DFT results

1. Al4 C6 Hf2 Zr1 (R-3m, No. 166): DFT (r2SCAN) cell parameter a 3.321 angstrom, unit-cell edge length c 48.99 angstrom
2. Fe1 Hf1 P1 (Pnma, No. 62), substitutional carbon impurity at the phosphorus site (C_P), 1 of 8 replaced: r²SCAN+SOC DOS near EF (about ±0.4 eV) 0.623 states/eV per atom
3. Cl5 Cs2 Zn1 (P4/mmm, No. 123): DFT (r2SCAN) E_f -1.58 eV/atom
4. fcc silver, (311) surface plane, 12.2-Å-thick slab: DFT (r2SCAN) E_vac − EF 4.18 eV [measured: Ag (Fm-3m): work function 4.3 eV (approximate)]